Computed values

crystal  space group  theory  result
CrTiCN  Pmmm  PET-OMat-S (machine-learned potential)  shear modulus (Hill average) 129.9 GPa; Young's modulus (Hill average) 322.5 GPa; Poisson's ratio (Hill average) 0.241; longitudinal speed of sound in a polycrystal 8.330 km/s; transverse speed of sound in a polycrystal 4.862 km/s; elastic Debye temperature 757.8 K
CsRb3I2Br2  No. 139  SevenNet-0 (machine-learned potential)  shear modulus (Hill average) 2.81 GPa; Young's modulus (Hill average) 7.79 GPa; elastic constant C11 24.88 GPa; elastic constant C12 4.92 GPa; elastic constant C13 4.62 GPa; elastic constant C33 25.02 GPa
ScInAlN3  No. 156  optB88-vdW  shear modulus (Hill average) 118.3 GPa; Young's modulus (Hill average) 294.9 GPa; elastic constant C11 375.9 GPa; elastic constant C12 120.9 GPa; elastic constant C13 84.16 GPa
inverse perovskite Sr3PbO  -  SevenNet-l3i5 (machine-learned potential)  shear modulus (Hill average) 19.73 GPa; Young's modulus (Hill average) 49.30 GPa; elastic constant C11 57.95 GPa; elastic constant C12 20.16 GPa; elastic constant C44 20.31 GPa; Poisson's ratio (Hill average) 0.249
MgLa2GeO6  P4/mmm  SevenNet-l3i5 (machine-learned potential)  shear modulus (Hill average) 90.97 GPa; Young's modulus (Hill average) 230.0 GPa; elastic constant C11 292.1 GPa; elastic constant C12 93.92 GPa; elastic constant C13 101.4 GPa; elastic constant C33 285.7 GPa
SnPtS2Se2  No. 6  PET-OMat-S+D3(BJ) (machine-learned potential)  shear modulus (Hill average) 29.99 GPa; Young's modulus (Hill average) 75.46 GPa; Poisson's ratio (Hill average) 0.258
ScGaN2  No. 123  PBEsol  shear modulus (Hill average) 142.5 GPa; Young's modulus (Hill average) 348.9 GPa; elastic constant C11 432.6 GPa; elastic constant C12 72.01 GPa; elastic constant C13 135.0 GPa; elastic constant C33 348.3 GPa
HfZrGeSiSe8  I-4  MACE-MPA-0 (machine-learned potential)  shear modulus (Hill average) 15.97 GPa; Young's modulus (Hill average) 44.08 GPa; elastic constant C11 96.11 GPa; elastic constant C12 45.65 GPa; elastic constant C13 46.70 GPa; elastic constant C33 83.20 GPa